* decomposition of surface-bound CH3C(C)C(CH2)CH3 to surface-bound CH3C(CH2)C(C)CH2 and hydrogen adatom on Ru(10-15): harmonic transition-state theory on optB88-vdW//rev-vdW-DF2 (remark: the same calculation in rev-vdW-DF2 missed its lab check on barriers) log10 of the rate constant of the forward reaction in s⁻¹ at 200 °C 11.5, log10 of the rate constant of the forward reaction in s⁻¹ at 300 °C 11.7, log10 of the rate constant of the forward reaction in s⁻¹ at 400 °C 11.9, 300 °C reverse rate constant per site at unit coverages, log10(k/s⁻¹) 7.2
* decomposition of surface-bound C2H5 to surface-bound C2H4 and hydrogen adatom on Mo(111): harmonic transition-state theory on r2SCAN+rVV10//rev-vdW-DF2 (remark: the same calculation in rev-vdW-DF2 missed its lab check on barriers) log10 of the rate constant of the forward reaction in s⁻¹ at 200 °C 8.2, log10 of the rate constant of the forward reaction in s⁻¹ at 300 °C 9.0, log10 of the rate constant of the forward reaction in s⁻¹ at 400 °C 9.6, 300 °C reverse rate constant per site at unit coverages, log10(k/s⁻¹) 4.8
* the reaction Rh(cyclo[CH2CHCHCHCHCH])* → Rh* + cyclo[CH2CHCHCHCHCH]* on Rh(111): harmonic transition-state theory on rev-vdW-DF2 (remark: this method missed its lab check on barriers; DFT didn't follow the whole path) log10 of the rate constant of the forward reaction in s⁻¹ at 200 °C 4.4, log10 of the rate constant of the forward reaction in s⁻¹ at 300 °C 5.8, log10 of the rate constant of the forward reaction in s⁻¹ at 400 °C 6.9, 300 °C reverse rate constant per site at unit coverages, log10(k/s⁻¹) 5.5